Relaxed structures from a DFT study of a free-standing (001) film of 6 cation layers cut from monoclinic (P21/c) HfO2; 2×1 cell, bare, doped with 2 In for Hf and 1 O vacancy per 53 Å² cell

They can include metastable forms, forms that only their symmetry keeps from distorting, and reference structures, such as a clean host or a free molecule. Many lattices were held, and may come from another functional. Learned potentials proposed many of the starting structures, and made any amorphous part.

A film (22 Hf, 2 In and 47 O atoms), relaxed in r2SCAN+rVV10:
71
Lattice="10.1736 0 0 0 5.1829 0 0 0 29.3" pbc="T T F"
O 4.026 1.505 7.025
O 9.113 1.505 7.017
O 1.25 4.158 7.355
O 6.332 4.16 7.352
Hf 2.802 0.23 7.933
Hf 7.888 0.231 7.925
Hf 0.073 2.761 8.166
Hf 5.159 2.764 8.169
O 1.567 1.534 8.683
O 6.652 1.535 8.681
O 3.583 3.867 9.082
O 8.671 3.867 9.069
O 3.938 1.204 9.594
O 9.025 1.204 9.582
O 0.809 3.513 10.088
O 5.901 3.523 10.084
Hf 2.467 2.361 10.495
Hf 7.555 2.363 10.485
Hf 4.712 4.945 10.875
Hf 9.803 4.948 10.867
O 1.262 0.934 11.262
O 6.338 0.946 11.267
O 3.138 3.862 11.82
O 8.227 3.863 11.805
O 8.68 1.33 12.142
O 3.593 1.335 12.167
O 5.471 4.237 12.743
O 0.381 4.252 12.742
Hf 2.056 0.215 13.107
Hf 7.138 0.219 13.093
Hf 4.261 2.809 13.522
Hf 9.364 2.797 13.495
O 5.919 1.646 13.879
O 0.862 1.662 13.853
O 2.71 3.912 14.479
O 7.8 3.905 14.451
O 8.263 1.254 14.737
O 3.18 1.257 14.784
O 10.126 3.488 15.346
O 5.052 3.547 15.37
Hf 1.617 2.348 15.735
Hf 6.712 2.38 15.701
Hf 8.939 4.946 16.1
Hf 3.829 4.956 16.156
O 0.445 0.879 16.454
O 5.458 0.99 16.532
O 2.31 3.829 17.093
O 7.364 3.868 17.063
O 7.827 1.331 17.349
O 2.734 1.302 17.446
O 9.746 4.16 17.883
O 4.639 4.217 18.021
Hf 6.278 0.262 18.323
Hf 1.189 0.126 18.373
Hf 8.506 2.819 18.706
Hf 3.376 2.815 18.802
O 10.049 1.486 19.062
O 4.963 1.487 19.315
O 7.007 4.023 19.622
O 1.834 3.817 19.664
O 7.434 1.411 20.049
O 2.345 1.261 20.114
O 9.37 3.673 20.481
O 4.277 3.55 20.693
In 0.656 2.279 20.88
In 3.956 0.336 20.962
Hf 6.065 2.681 21.109
Hf 8.264 5.088 21.26
O 9.706 0.992 22.02
O 5.327 1.196 22.149
O 7.097 3.865 22.283

A film (22 Hf, 2 In and 47 O atoms), relaxed in r2SCAN+rVV10:
71
Lattice="10.1736 0 0 0 5.1829 0 0 0 29.3" pbc="T T F"
O 4.011 1.49 7.011
O 9.098 1.489 7.003
O 1.237 4.143 7.338
O 6.319 4.144 7.333
Hf 2.787 0.215 7.918
Hf 7.872 0.216 7.911
Hf 0.06 2.747 8.15
Hf 5.146 2.75 8.153
O 1.551 1.518 8.669
O 6.635 1.517 8.668
O 3.57 3.853 9.066
O 8.658 3.853 9.053
O 3.922 1.19 9.581
O 9.008 1.19 9.569
O 0.797 3.501 10.068
O 5.89 3.514 10.063
Hf 2.452 2.346 10.481
Hf 7.539 2.348 10.471
Hf 4.697 4.929 10.859
Hf 9.789 4.933 10.851
O 1.247 0.921 11.249
O 6.319 0.938 11.258
O 3.125 3.846 11.806
O 8.215 3.847 11.79
O 8.664 1.314 12.132
O 3.577 1.317 12.157
O 0.371 4.234 12.72
O 5.464 4.212 12.719
Hf 2.041 0.202 13.097
Hf 7.121 0.206 13.08
Hf 4.25 2.795 13.507
Hf 9.353 2.785 13.48
O 0.851 1.652 13.838
O 5.897 1.619 13.877
O 7.787 3.89 14.437
O 2.701 3.899 14.468
O 8.241 1.242 14.731
O 3.166 1.244 14.786
O 5.049 3.544 15.34
O 10.128 3.504 15.312
Hf 1.613 2.354 15.719
Hf 6.69 2.358 15.702
Hf 8.906 4.922 16.077
Hf 3.832 4.941 16.156
O 0.385 0.913 16.423
O 5.455 0.975 16.545
O 2.291 3.829 17.083
O 7.37 3.836 17.053
O 7.822 1.294 17.36
O 2.703 1.323 17.464
O 9.763 4.098 17.857
O 4.682 4.156 17.959
Hf 1.145 0.156 18.282
Hf 6.269 0.218 18.346
Hf 8.518 2.769 18.703
Hf 3.378 2.872 18.847
O 10.041 1.436 19.132
O 4.904 1.427 19.298
O 7.045 3.934 19.615
O 2.156 4.303 19.672
O 7.418 1.304 20.045
O 2.33 1.699 20.352
O 9.449 3.616 20.501
O 4.4 3.569 20.626
In 3.738 0.279 20.881
In 0.466 2.05 21.083
Hf 6.009 2.517 21.105
Hf 8.172 4.916 21.279
O 5.186 1.062 22.09
O 9.518 0.827 22.2
O 7.091 3.661 22.297

A film (22 Hf, 2 In and 47 O atoms), relaxed in r2SCAN+rVV10:
71
Lattice="10.1736 0 0 0 5.1829 0 0 0 29.3" pbc="T T F"
O 4.025 1.498 7.012
O 9.114 1.496 7.007
O 1.249 4.15 7.345
O 6.331 4.152 7.342
Hf 2.802 0.222 7.92
Hf 7.888 0.222 7.915
Hf 0.073 2.752 8.156
Hf 5.159 2.755 8.158
O 1.566 1.524 8.673
O 6.653 1.526 8.669
O 3.582 3.858 9.069
O 8.67 3.857 9.059
O 3.937 1.194 9.58
O 9.024 1.193 9.572
O 0.809 3.506 10.076
O 5.899 3.512 10.073
Hf 2.467 2.352 10.482
Hf 7.555 2.354 10.474
Hf 4.712 4.936 10.862
Hf 9.802 4.938 10.858
O 1.259 0.929 11.254
O 6.338 0.936 11.255
O 3.136 3.854 11.807
O 8.226 3.855 11.794
O 8.678 1.324 12.135
O 3.592 1.326 12.151
O 0.382 4.239 12.732
O 5.47 4.229 12.73
Hf 2.055 0.206 13.094
Hf 7.137 0.211 13.083
Hf 4.261 2.799 13.508
Hf 9.359 2.791 13.49
O 0.851 1.644 13.854
O 5.918 1.635 13.87
O 7.801 3.897 14.436
O 2.708 3.902 14.465
O 8.26 1.248 14.734
O 3.179 1.249 14.762
O 10.126 3.49 15.345
O 5.05 3.534 15.355
Hf 1.617 2.343 15.717
Hf 6.709 2.366 15.698
Hf 8.933 4.943 16.096
Hf 3.839 4.953 16.139
O 0.43 0.892 16.471
O 5.464 0.978 16.53
O 7.365 3.872 17.033
O 2.288 3.838 17.077
O 2.734 1.306 17.405
O 7.827 1.331 17.355
O 9.716 4.182 17.913
O 4.612 4.213 17.992
Hf 1.207 0.104 18.331
Hf 6.29 0.236 18.345
Hf 8.429 2.837 18.719
Hf 3.399 2.799 18.78
O 10.076 1.52 19.09
O 4.933 1.445 19.299
O 6.864 3.88 19.528
O 1.818 3.792 19.642
O 7.421 1.333 20.049
O 2.307 1.226 20.054
O 9.337 3.588 20.494
Hf 0.624 2.292 20.746
O 4.228 3.508 20.665
In 3.933 0.295 20.939
Hf 6.049 2.631 21.098
In 8.301 5.126 21.479
O 9.955 1.045 21.967
O 5.196 1.214 22.17
O 7.024 3.797 22.293

A film (22 Hf, 2 In and 47 O atoms), relaxed in r2SCAN+rVV10:
71
Lattice="10.1736 0 0 0 5.1829 0 0 0 29.2" pbc="T T F"
O 3.98 1.49 7.016
O 9.09 1.476 7.006
O 6.288 4.146 7.34
O 1.219 4.13 7.351
Hf 2.764 0.21 7.927
Hf 7.856 0.207 7.911
Hf 0.04 2.734 8.16
Hf 5.122 2.745 8.158
O 1.524 1.501 8.696
O 6.627 1.525 8.651
O 8.634 3.833 9.046
O 3.546 3.85 9.08
O 3.901 1.187 9.583
O 8.991 1.168 9.571
O 0.772 3.494 10.093
O 5.862 3.495 10.072
Hf 2.431 2.336 10.498
Hf 7.529 2.351 10.462
Hf 4.667 4.918 10.857
Hf 9.776 4.935 10.871
O 6.309 0.915 11.222
O 1.224 0.924 11.292
O 3.093 3.839 11.818
O 8.203 3.853 11.773
O 8.651 1.33 12.129
O 3.564 1.308 12.155
O 5.425 4.222 12.721
O 0.342 4.237 12.784
Hf 7.088 0.2 13.041
Hf 2.041 0.186 13.126
Hf 4.235 2.775 13.52
Hf 9.352 2.763 13.506
O 5.909 1.638 13.844
O 0.813 1.61 13.905
O 7.785 3.898 14.393
O 2.674 3.859 14.485
O 8.215 1.245 14.689
O 3.154 1.215 14.762
O 5.055 3.497 15.344
O 10.044 3.374 15.492
Hf 6.683 2.339 15.716
Hf 1.595 2.281 15.795
Hf 8.849 4.977 15.968
Hf 3.812 4.912 16.154
O 0.396 0.697 16.497
O 5.522 0.883 16.465
O 7.589 3.766 17.039
O 2.318 3.743 17.079
O 7.86 1.157 17.343
O 2.832 1.273 17.389
O 4.703 4.149 17.918
In 1.222 0.223 18.415
Hf 6.276 0.179 18.371
In 8.52 2.642 18.756
Hf 3.472 2.773 18.762
O 0.276 1.971 18.954
O 5.108 1.605 19.167
O 7.073 3.934 19.613
O 2.159 4.107 19.66
O 7.409 1.258 20.101
O 9.681 4.052 20.136
O 2.452 1.513 20.31
O 4.446 3.701 20.566
Hf 0.857 2.669 20.952
Hf 5.951 2.498 21.058
Hf 8.34 5.025 21.197
Hf 3.25 5.082 21.31
O 9.747 1.303 21.688
O 4.822 1.092 21.924
O 7.22 3.679 22.149
O 1.905 3.913 22.194

A film (22 Hf, 2 In and 47 O atoms), relaxed in r2SCAN+rVV10:
71
Lattice="10.1736 0 0 0 5.1829 0 0 0 29.3" pbc="T T F"
O 3.995 1.52 6.983
O 9.073 1.523 6.988
O 1.213 4.179 7.317
O 6.308 4.17 7.302
Hf 7.85 0.247 7.894
Hf 2.767 0.25 7.892
Hf 0.039 2.781 8.131
Hf 5.13 2.782 8.123
O 1.533 1.555 8.644
O 6.607 1.54 8.66
O 3.554 3.884 9.03
O 8.64 3.889 9.036
O 3.903 1.224 9.552
O 8.985 1.228 9.556
O 0.779 3.538 10.047
O 5.883 3.567 10.023
Hf 2.438 2.387 10.453
Hf 7.517 2.386 10.455
Hf 4.686 4.968 10.829
Hf 9.772 4.969 10.831
O 1.229 0.962 11.221
O 6.283 1.001 11.265
O 3.116 3.896 11.762
O 8.196 3.887 11.769
O 3.562 1.368 12.126
O 8.636 1.351 12.119
O 5.469 4.22 12.676
O 0.352 4.271 12.701
Hf 2.026 0.243 13.059
Hf 7.102 0.236 13.071
Hf 4.242 2.834 13.485
Hf 9.321 2.827 13.459
O 0.814 1.678 13.814
O 5.84 1.596 13.923
O 2.704 3.935 14.393
O 7.766 3.927 14.416
O 3.146 1.297 14.735
O 8.222 1.276 14.719
O 10.094 3.526 15.303
O 5.069 3.635 15.331
Hf 1.58 2.4 15.666
Hf 6.669 2.369 15.705
Hf 3.816 5.021 16.114
Hf 8.917 4.975 16.071
O 0.386 0.944 16.446
O 5.352 1.187 16.7
O 2.222 3.938 16.928
O 7.416 3.786 17.031
O 7.88 1.282 17.342
O 2.665 1.332 17.35
O 9.712 4.198 17.917
O 4.494 4.387 18.016
In 6.35 0.044 18.277
Hf 1.185 0.164 18.305
In 3.397 2.749 18.618
Hf 8.552 2.746 18.668
O 10.157 1.582 19.13
O 1.904 3.865 19.596
O 7.051 3.792 19.695
O 2.3 1.156 20.134
O 7.283 1.229 20.076
O 4.411 3.332 20.443
O 9.45 3.603 20.519
Hf 0.791 2.366 20.992
Hf 3.186 4.778 21.122
Hf 6.011 2.447 21.158
Hf 8.224 4.915 21.252
O 4.819 0.831 21.591
O 9.68 1.018 21.824
O 1.973 3.601 22.143
O 7.074 3.659 22.317

A film (22 Hf, 2 In and 47 O atoms), relaxed in r2SCAN+rVV10:
71
Lattice="10.1736 0 0 0 5.1829 0 0 0 29.3" pbc="T T F"
O 4.047 1.544 7.021
O 9.14 1.54 7.022
O 1.272 4.195 7.36
O 6.353 4.199 7.357
Hf 2.827 0.268 7.931
Hf 7.912 0.267 7.929
Hf 0.096 2.797 8.171
Hf 5.182 2.799 8.17
O 1.592 1.571 8.684
O 6.681 1.575 8.677
O 3.604 3.904 9.085
O 8.693 3.902 9.075
O 3.965 1.24 9.586
O 9.049 1.238 9.589
O 0.831 3.547 10.095
O 5.919 3.55 10.088
Hf 2.493 2.396 10.492
Hf 7.578 2.399 10.488
Hf 4.735 4.981 10.873
Hf 9.826 4.984 10.873
O 1.287 0.968 11.262
O 6.372 0.969 11.255
O 3.156 3.896 11.828
O 8.252 3.899 11.811
O 3.62 1.366 12.148
O 8.703 1.373 12.157
O 5.492 4.279 12.738
O 0.4 4.295 12.756
Hf 2.081 0.257 13.104
Hf 7.162 0.251 13.094
Hf 4.286 2.839 13.511
Hf 9.382 2.842 13.51
O 0.885 1.714 13.846
O 5.952 1.685 13.855
O 7.825 3.945 14.458
O 2.73 3.957 14.502
O 3.212 1.302 14.748
O 8.279 1.286 14.766
O 5.085 3.554 15.337
O 10.156 3.555 15.376
Hf 1.633 2.388 15.723
Hf 6.732 2.397 15.708
Hf 3.878 4.991 16.129
Hf 8.945 4.979 16.126
O 0.382 0.994 16.434
O 5.535 0.996 16.516
O 7.425 3.834 17.073
O 2.318 3.821 17.181
O 2.784 1.267 17.326
O 7.887 1.305 17.45
O 4.762 4.256 17.873
O 9.674 4.236 18.039
In 1.209 0.19 18.282
Hf 6.367 0.143 18.352
In 3.689 2.672 18.516
Hf 8.58 2.764 18.768
O 5.152 1.461 19.247
O 0.097 1.705 19.218
O 7.035 3.832 19.677
O 7.41 1.169 20.265
O 2.094 0.646 20.354
O 4.222 3.53 20.47
O 9.369 3.42 20.725
Hf 5.792 2.274 21.06
Hf 0.57 2.007 21.176
Hf 8.076 4.741 21.378
Hf 3.221 4.77 21.543
O 4.672 0.928 22.037
O 1.886 3.318 22.009
O 9.569 0.754 22.113
O 6.771 3.564 22.279

A film (22 Hf, 2 In and 47 O atoms), relaxed in r2SCAN+rVV10:
71
Lattice="10.1736 0 0 0 5.1829 0 0 0 29.2" pbc="T T F"
O 3.967 1.541 6.994
O 8.976 1.549 7.015
O 1.168 4.198 7.292
O 6.267 4.167 7.313
Hf 2.718 0.271 7.885
Hf 7.77 0.267 7.933
Hf 10.159 2.815 8.117
Hf 5.076 2.803 8.151
O 1.467 1.567 8.642
O 6.501 1.513 8.781
O 3.516 3.907 8.987
O 8.6 3.917 9.03
O 8.915 1.248 9.58
O 3.845 1.267 9.558
O 0.74 3.583 10.009
O 5.885 3.688 10.065
Hf 2.379 2.437 10.437
Hf 7.462 2.403 10.501
Hf 9.75 5.007 10.829
Hf 4.668 5.076 10.875
O 1.173 1.008 11.251
O 6.147 1.247 11.512
O 3.043 4.008 11.659
O 8.232 3.84 11.776
O 8.687 1.328 12.132
O 3.468 1.42 12.103
O 0.363 4.217 12.703
O 5.309 4.418 12.797
In 7.171 0.076 13.049
Hf 2.028 0.205 13.048
In 4.193 2.811 13.428
Hf 9.359 2.773 13.458
O 0.802 1.602 13.888
O 7.805 3.794 14.505
O 2.645 3.899 14.468
O 3.179 1.188 14.738
O 8.069 1.222 14.759
O 5.084 3.331 15.322
O 10.128 3.486 15.367
Hf 1.655 2.347 15.675
Hf 6.794 2.423 15.853
Hf 3.876 4.887 16.038
Hf 8.964 4.942 16.101
O 5.603 0.819 16.34
O 0.419 0.927 16.481
O 2.336 3.814 17.057
O 7.445 3.857 17.125
O 2.799 1.278 17.376
O 7.86 1.328 17.456
O 4.685 4.199 17.897
O 9.755 4.234 17.961
Hf 1.221 0.218 18.326
Hf 6.281 0.204 18.328
Hf 3.448 2.797 18.696
Hf 8.573 2.812 18.78
O 0.049 1.653 19.145
O 5.137 1.664 19.082
O 1.994 3.967 19.62
O 7.087 3.996 19.647
O 2.368 1.31 20.124
O 7.447 1.331 20.182
O 4.378 3.653 20.487
O 9.459 3.637 20.569
Hf 5.867 2.431 21.039
Hf 0.794 2.409 21.055
Hf 3.146 4.944 21.266
Hf 8.221 4.956 21.308
O 4.692 1.026 21.838
O 9.795 1.013 21.874
O 1.938 3.664 22.19
O 6.983 3.683 22.206

A film (22 Hf, 2 In and 47 O atoms), relaxed in r2SCAN+rVV10:
71
Lattice="10.1736 0 0 0 5.1829 0 0 0 29.2" pbc="T T F"
O 3.909 1.518 7.033
O 9.033 1.511 6.996
O 6.222 4.173 7.345
O 1.155 4.161 7.373
Hf 2.697 0.238 7.95
Hf 7.798 0.238 7.9
Hf 5.055 2.776 8.165
Hf 10.148 2.756 8.17
O 1.466 1.532 8.728
O 6.558 1.545 8.655
O 8.578 3.865 9.022
O 3.476 3.874 9.092
O 8.937 1.202 9.549
O 3.843 1.214 9.606
O 0.711 3.524 10.131
O 5.786 3.523 10.078
Hf 2.384 2.388 10.512
Hf 7.458 2.376 10.452
Hf 4.64 4.971 10.879
Hf 9.709 4.984 10.877
O 1.169 0.981 11.328
O 6.248 0.961 11.265
O 8.11 3.912 11.712
O 3.062 3.894 11.846
O 8.572 1.316 12.058
O 3.518 1.356 12.18
O 5.428 4.249 12.751
O 0.26 4.391 12.859
Hf 1.971 0.226 13.128
Hf 7.124 0.198 13.089
In 9.318 2.711 13.389
Hf 4.256 2.806 13.491
O 5.904 1.653 13.851
O 0.917 1.797 13.997
O 2.673 3.897 14.514
O 7.905 3.882 14.499
O 8.203 1.265 14.719
O 3.248 1.213 14.816
O 5.047 3.484 15.356
Hf 6.723 2.358 15.715
Hf 1.822 2.249 15.777
In 8.85 5.042 16.127
Hf 3.903 4.895 16.164
O 0.491 0.908 16.459
O 5.526 0.901 16.513
O 2.363 3.756 17.088
O 7.332 3.803 17.124
O 7.823 1.302 17.448
O 2.78 1.22 17.464
O 9.884 3.948 17.683
O 4.659 4.181 18.001
Hf 1.165 0.119 18.325
Hf 6.295 0.17 18.382
Hf 8.546 2.776 18.692
Hf 3.466 2.748 18.786
O 10.142 1.498 19.151
O 5.101 1.595 19.189
O 1.995 3.928 19.64
O 7.098 3.915 19.652
O 7.416 1.249 20.177
O 2.336 1.278 20.184
O 9.517 3.668 20.419
O 4.364 3.596 20.581
Hf 0.76 2.373 21.045
Hf 5.863 2.359 21.088
Hf 3.121 4.909 21.313
Hf 8.244 4.899 21.28
O 4.672 0.974 21.907
O 9.755 1.007 21.889
O 1.872 3.639 22.202
O 7.044 3.614 22.204

A film (22 Hf, 2 In and 47 O atoms), relaxed in r2SCAN+rVV10:
71
Lattice="10.1736 0 0 0 5.1829 0 0 0 29.2" pbc="T T F"
O 9.088 1.548 6.999
O 3.978 1.55 7.011
O 6.291 4.203 7.339
O 1.207 4.202 7.365
Hf 2.762 0.274 7.928
Hf 7.86 0.27 7.904
Hf 0.033 2.794 8.167
Hf 5.119 2.805 8.152
O 1.535 1.578 8.697
O 6.618 1.574 8.656
O 8.632 3.899 9.035
O 3.539 3.906 9.07
O 3.91 1.243 9.578
O 8.999 1.239 9.555
O 0.77 3.555 10.12
O 5.849 3.556 10.069
Hf 7.517 2.412 10.448
Hf 2.451 2.423 10.485
Hf 4.696 5.003 10.865
Hf 9.782 5.018 10.88
O 1.237 1.015 11.287
O 6.313 0.988 11.262
O 8.166 3.937 11.739
O 3.128 3.925 11.822
O 8.618 1.345 12.068
O 3.589 1.397 12.138
O 5.489 4.286 12.742
O 0.326 4.442 12.837
Hf 7.161 0.236 13.071
Hf 2.046 0.293 13.119
In 9.381 2.767 13.354
Hf 4.262 2.849 13.487
O 5.974 1.723 13.829
O 0.933 1.818 13.918
O 2.753 4.003 14.471
O 8.044 3.933 14.578
O 3.329 1.284 14.76
O 8.239 1.28 14.776
O 5.112 3.585 15.327
In 1.738 2.337 15.747
Hf 6.699 2.398 15.679
Hf 3.867 4.965 16.113
Hf 8.812 5.084 16.185
O 0.443 0.783 16.421
O 5.561 0.936 16.512
O 2.375 3.775 17.087
O 7.381 3.812 17.111
O 7.879 1.252 17.435
O 2.806 1.182 17.523
O 9.85 3.964 17.683
O 4.678 4.175 17.965
Hf 1.197 0.112 18.302
Hf 6.254 0.17 18.381
Hf 8.564 2.769 18.719
Hf 3.465 2.751 18.754
O 10.168 1.511 19.132
O 5.118 1.611 19.189
O 2.006 3.929 19.637
O 7.114 3.937 19.638
O 2.354 1.289 20.21
O 7.438 1.278 20.164
O 9.524 3.67 20.413
O 4.386 3.62 20.56
Hf 0.787 2.385 21.042
Hf 5.873 2.38 21.082
Hf 3.14 4.919 21.311
Hf 8.259 4.919 21.267
O 4.697 0.988 21.903
O 9.769 1.018 21.877
O 7.059 3.638 22.193
O 1.889 3.652 22.201
